Calculations on interstitial Si (Si_i) in β-N4Si3 (q = +2, point group C1) with PBEsol at r2SCAN's lattice yield an average distance between the defect Si atom and 2 neighboring N atoms of 2.168 Å.